{"formula": "CuAl7", "sg": "P4/mmm", "case": "neutral Al vacancy (site 1 of 4), 32-atom cell", "xc": "DFT (LDA)", "N(E) within ~0.4 eV of E_F [states/eV per atom]": 0.378}
{"formula": "Ir4InSe8", "sg": "I-4m2, tetragonal", "xc": "HSEsol", "N(E) within ~0.4 eV of E_F [states/eV per atom]": 0.482}
{"formula": "CrB-type yttrium monosilicide", "case": "platinum at the yttrium position, Pt doping level: 12.5%", "xc": "DFT-PBEsol", "N(E) within ~0.4 eV of E_F [states/eV per atom]": 0.518}
{"formula": "Pd2Bi", "sg": "P-62m, hexagonal", "case": "nickel at the palladium position (13-fold site), 1 of 18 replaced", "xc": "SG4", "N(E) within ~0.4 eV of E_F [states/eV per atom]": 0.511}
{"formula": "YZrSb", "sg": "I4/mmm", "case": "Bi substituting for Sb, 1 in 10", "xc": "DFT-PBEsol", "N(E) within ~0.4 eV of E_F [states/eV per atom]": 0.901}
{"formula": "PtNi3Si5", "sg": "P3m1, trigonal", "case": "gallium at the silicon position (site 5 of 5), 1 of 20 replaced", "xc": "optB88-vdW", "N(E) within ~0.4 eV of E_F [states/eV per atom]": 0.300}
{"formula": "Ti2RhPtCu2Al2", "sg": "P-4m2, tetragonal", "xc": "HSEsol", "N(E) within ~0.4 eV of E_F [states/eV per atom]": 0.427}
{"formula": "AlB2-type titanium diboride", "case": "strontium at the titanium position, 1 of 8 replaced", "xc": "DFT (LDA)", "N(E) within ~0.4 eV of E_F [states/eV per atom]": 0.193}